Simulation summary

Ta3S2 [I4/mmm], neutral C interstitial, 25-atom cell; SOGGA; density of states within about 0.4 eV of the Fermi energy: 0.475 states/eV per atom
rhombohedral iridium [R-3m, #166], (0001) surface, 13.3 Å slab; HSE06; computed E_gap: 0.00 eV [lab value: bulk Ir (fcc, Fm-3m): band gap 0 eV (a metal, no gap)]
tetragonal Hf2NiAg3 [P4mm, #99], (110) surface, 9.7 Å slab; HSE06; density of states within about 0.2 eV of the Fermi energy: 0.370 states/eV per atom; spin polarization near EF: -6.99 %; maximum local spin moment: 0.174 μ_B
Ta4AlGe [I422]; HSE06; computed E_gap: 0.00 eV
orthorhombic HfZrNi2GaSb [Fdd2, #43]; r2SCAN (remark: doubtful); CBM effective mass: 0.60 m₀
trigonal ZnIr2Sn2 [P-3m1, #164], neutral C in an interstitial position, 30-atom supercell, elemental reference states; r2SCAN-L (remark: doubtful: it includes the strain energy of another functional's geometry); formation energy: 2.86 eV
KZrO3 [C2/m]; RS-DDH; computed E_gap: 5.86 eV
Pb5S2SeTe2 [C2], Bi substituting for S (site 1 of 2), 1 in 6; PET-OMAD-S (machine-learned potential); energy of substitution: 1.60 eV
cubic TaMoNiAl [F-43m, #216], (110) surface, 4.3 Å slab; r2SCAN+rVV10; surface energy per unit area: 2.38 J/m²
monoclinic Fe2Pd8Ag [C2/m, #12], (100) surface, 19.8 Å slab; HSE06 (remark: doubtful: it includes the strain energy of another functional's geometry); surface energy per unit area: 1.68 J/m²
tetragonal AgBGeO4 [I-4, #82], Zn substituting for B, on 1 of 4 sublattice sites; r2SCAN; lattice parameter along the a axis: 4.914 Å; c: 7.119 Å; ⟨dNN⟩ (dopant site, 4-fold coordination): 1.904 Å; ΔV/V (per-atom volumes): 2.605 %
4H-germanium, Ir on a lattice site (site 2 of 2), on 1 of 32 sublattice sites; optB88-vdW (remark: doubtful); cell spin magnetic moment: 0.206 μ_B; maximum local spin moment: 0.065 μ_B